crystal & case & method & remark & harmonic wavenumber [cm-1] \\
\hline
alpha-quartz SiO$_{2}$(10$\bar{1}$0) carrying 7.6 vicinal silanols per square nanometre & band of the bend of OH bonded to Hf and Si (the lower in wavenumber of 2 such; one mode per cell) at the reacting site after the step O-H* + HfCl4 → O-HfCl3* + HCl, cell covering 1.3 square nanometres & r²SCAN+rVV10 & such values missed their lab check in r2SCAN+rVV10; the product may have lower forms & 1004 \\